{"compound": "Si", "system": "Ta_Si defect, charge 0, spin 1/2, about D2d symmetry, nucleus: Si with 3 Si at 2.35 Å and 1 Ta at 2.51 Å, 2.51 Å from the atom with the most spin, mean of 4 alike", "method": "HSE", "remark": "the isotropic part lacks core polarization", "principal ²⁹Si hyperfine value (smallest in size) [MHz]": 27.9, "principal ²⁹Si hyperfine value (middle in size) [MHz]": 29.0, "principal ²⁹Si hyperfine value (largest in size) [MHz]": 31.4}
{"compound": "4H-SiC", "space_group": "P63mc", "system": "Cl on C's site next to a vacancy of Si, 4H polytype, charge +2, spin 3/2, on the hexagonal site of Si and the quasi-cubic site of C, about Cs symmetry, nucleus: Si with 4 C at 1.85 to 1.90 Å, 1.85 Å from the atom with the most spin, mean of 2 alike", "method": "HSE", "remark": "a state with opposed spins is lower; the ground state is unsure; the isotropic part lacks core polarization", "principal ²⁹Si hyperfine value (smallest in size) [MHz]": 10.8, "principal ²⁹Si hyperfine value (middle in size) [MHz]": 11.1, "principal ²⁹Si hyperfine value (largest in size) [MHz]": 11.3}
{"compound": "beta-Si3N4", "space_group": "P63/m", "system": "N on Si's site, charge 0, spin 1/2, about C1 symmetry, nucleus: Si with 4 N at 1.72 to 1.79 Å, 2.76 Å from the atom with the most spin", "method": "HSE", "remark": "the isotropic part lacks core polarization", "principal ²⁹Si hyperfine value (smallest in size) [MHz]": -2.54, "principal ²⁹Si hyperfine value (middle in size) [MHz]": -3.25, "principal ²⁹Si hyperfine value (largest in size) [MHz]": -7.41}